Computed values

DFT (r2SCAN) predicts that CuCsF4 (space group #123) has a cell volume per atom of 15.8 Å3/atom.
DFT-PBEsol gives BaCo2As2 (space group I4/mmm) a cell volume per atom of 18.8 Å3/atom.